Crystal & Space group & System & Method & Remark & Result \\
\hline
sapphire (aluminium oxide) & - & substitutional In impurity at the Al site, net spin 0 μB at charge 0 and 1 μB at charge -1 & HISS & one charge is never the lowest (negative U); this method missed its lab check & acceptor ionization energy (1−/0) 8.36 eV; (1−/0) acceptor level below the conduction band 1.09 eV \\
wurtzite AlN & P63mc & Re on Al's site, net spin 2 μB at charge +2 and 1 μB at charge +1 & HSE06 hybrid DFT & - & (1+/2+) double donor level above the valence band 2.33 eV; (1+/2+) double donor level below the conduction band 3.26 eV \\